Task: estimate the r2SCAN result for HgO4S in Pmn2_1.
Answer: lowest optical phonon at the zone centre (negative if imaginary) 41.35 cm⁻¹

Task: estimate the PBEsol result for HfMgPdPt in F-43m.
Answer: bulk modulus 157 GPa

Task: estimate the PBEsol result for Al2Co2GaIr in I4/mmm.
Answer: density of states within about 0.4 eV of the Fermi level 0.421 states/eV per atom, spin polarisation near the Fermi level 10.35 %, shear modulus (Hill average) 108.0 GPa, Young's modulus (Hill average) 276.7 GPa, highest zone-centre vibration of the computed cell 382.7 cm⁻¹ and largest spin moment on one atom 0.199 μB

Q: What does LDA give for BiBrCa2 in R-3m?
A: The volume is 30.5 Å³/atom.

Task: estimate the HSE06 result for AlC2CsO3S3 in P1.
Answer: energy of formation -1.08 eV/atom

Q: What does r²SCAN-L give for Hf2Pt3Rh in P4mm (on the lattice of Hf2RhAu3)?
A: The density of states within about 0.2 eV of the Fermi level is 0.880 states/eV per atom.

Task: estimate the AM05 result for ordered Ba0.75Sr0.25CaSb in Amm2.
Answer: calculated band gap 0.00 eV

Task: estimate the PBEsol result for SeSr6Te5 in C2/m (remark: doubtful).
Answer: mean electron mass 0.34 m_e